ωB97M-V//r2SCAN+rVV10 gives the etch step (*N)HfF3 + HCl(g) → *NH + HfClF3(g) (HCl breaking the last Hf-N back bond; once the site has reacted with 2 HF; Hf in place of the reacting Si atom; the site also has a dative bond to *NH2) on β-Si3N4(0001) surface with 6.0 NH2 and 6.0 NH groups per nm² (in-plane supercell area: 1.50 nm2) (remark: r2SCAN+rVV10 missed its lab check on barriers; a higher saddle may lie on the way) an intrinsic activation energy (relative to the adsorbed reactant) of 1.85 eV, an ETS − E_separated reactants of 0.84 eV, an Ea,rev (from the adsorbed products) of 2.41 eV and an overall barrier including desorption (largest rise from any state to a later one) of 2.33 eV.

HSE06-D3(BJ)//r2SCAN+rVV10 gives the reaction O-H* + O-Mg(OH)* → (O)2Mg* + H2O (condensation; following O-H* + MgCp2 → O-Mg(C5H5)* + CpH and then O-Mg(C5H5)* + H2O → O-Mg(OH)* + CpH; the grafted Mg is bonded to one O and two OH of the surface) on hydroxylated α-Al2O3(0001) surface with 15.3 nm⁻² of bridging OH (computational cell spanning 1.37 nm^2) (remark: not checked against measurements) an activation energy of 0.30 eV, an Ea,rev (from adsorbed products) of 0.02 eV and an overall energy barrier including desorption (largest rise from any state to a subsequent one) of 1.30 eV.